Computed values

ZnEt2 adsorbed on Si0.5Ge0.5(100)-(2×1), with one H on each dimer atom (coverage 0.82 per nm², intact) was studied in HSE06-D3//r2SCAN+rVV10 (remark: not checked against measurements; one random arrangement of the alloy; at best metastable, as a reacted form is lower in r2SCAN+rVV10), where its energy of adsorption, negative when adsorption is favorable equals -0.67 eV. Mo(321) with adsorbed BHCl2 was studied in r2SCAN+rVV10//rev-vdW-DF2 (remark: the same calculation in rev-vdW-DF2 missed its lab check; some starts fell apart, so it may be short-lived), where its Ead (negative = bound) equals -2.79 eV and its formation energy referenced to gas-phase HCl, BH3 and H2 equals -4.56 eV.